Cu3Al (I4/mmm)
functional: r2SCAN meta-GGA
imaginary part of the interband dielectric function at 0.5 eV: 31
imaginary part of the interband dielectric function at 0.75 eV: 12
imaginary part of the interband dielectric function at 1 eV: 17
imaginary part of the interband dielectric function at 1.25 eV: 8.3
imaginary part of the interband dielectric function at 1.5 eV: 4.6
imaginary part of the interband dielectric function at 2 eV: 2.0

AmO6RhSr3 (R-3c)
functional: r2SCAN meta-GGA
mean atoms-in-molecules (AIM) basin volume for Sr: 16.2 Å3
mean atoms-in-molecules (AIM) basin volume for Rh: 11.5 Å3
mean atoms-in-molecules (AIM) basin volume for Am: 18.6 Å3
mean atoms-in-molecules (AIM) basin volume for O: 13.6 Å3

GaNi3Zr2 (P6_3/mmc)
functional: r2SCAN meta-GGA
L*: 82
CIE 1976 a* coordinate: -1
color parameter b*: 2
chroma C*: 2

IrNiPtRu (P4mm)
functional: r2SCAN meta-GGA
magnitude of the Ni spin magnetic moment with spin-orbit coupling: 0.62 Bohr magnetons
total spin magnetization with SOC: 0.64 μB per formula unit

Co2O16P5 (P2/c)
functional: HSE06 hybrid DFT
calculated smallest direct gap: 1.26 eV

CoNi3Se6 (R3)
functional: r2SCAN meta-GGA
minimum cobalt–selenium bond distance d_min: 2.37 Å
minimum nickel–selenium bond distance d_min: 2.39 Å

I2O8RbV (P-1)
functional: r2SCAN meta-GGA
hydrostatic pressure coefficient of the energy gap: -42.3 meV/GPa
calculated band gap volume deformation potential: 0.94 eV
calculated dE_g^dir/d ln V: 0.87 eV
modulus of hydrostatic compression: 22.2 GPa

Co2CuGa3 (P4/mmm)
functional: r²SCAN + SOC
m_orb(Co) for M ∥ c: 0.027 Bohr magnetons
cobalt orbital moment m_orb for S ∥ a: 0.027 Bohr magnetons